r2SCAN + SOC gives ZnScCrS4 (zinc scandium chromium sulfide) [Imma, No. 74] a Cr orbital moment for magnetization along the b axis of -0.016 μB and a Cr orbital magnetic moment (spin quantization axis along c) of -0.019 μB.
r2SCAN + SOC predicts that Ta3VMn2 [P4/mmm] has a V orbital magnetic moment (spin quantization axis along c) of -0.066 μB, a V orbital moment for magnetization along [110] of -0.057 μB and a Mn orbital moment for magnetization along [110] of -0.004 μB.
r2SCAN + SOC gives intermetallic W2CoIr5 [Amm2, No. 38] a Co orbital moment for magnetization along the b axis of 0.059 μB.
r2SCAN + SOC predicts that intermetallic NbFePd6 [P4/mmm, No. 123] has a Fe orbital moment for magnetization along the b axis of 0.070 μB and a Fe orbital magnetic moment (spin quantization axis along c) of 0.059 μB.
r2SCAN + SOC gives EuZnAsF [P4/nmm, No. 129] a Eu orbital magnetic moment (spin quantization axis along c) of -0.050 μB and a Eu orbital moment for magnetization along [110] of -0.046 μB.
r2SCAN + SOC predicts that intermetallic Mn2Pd6Cu [Fmmm, No. 69] has an orbital contribution to the Mn magnetic moment with spins oriented along the a axis of 0.018 μB and a Mn orbital magnetic moment (spin quantization axis along c) of 0.017 μB.
r2SCAN + SOC predicts that MnFe(BO3)2 [P-1, No. 2] has a m_L(Mn) with the spin axis along [1 −0.94 −0.42] of -0.023 μB, a m_L(Fe) with the spin axis along [1 −0.94 −0.42] of 0.019 μB, a m_L(Mn) with the spin axis along [1 0.56 0.73] of -0.004 μB and a m_L(Fe) with the spin axis along [1 0.56 0.73] of 0.018 μB.
r2SCAN + SOC gives intermetallic Fe2Ir3 [R-3m, No. 166] an orbital contribution to the Fe magnetic moment with spins oriented along the a axis of 0.085 μB.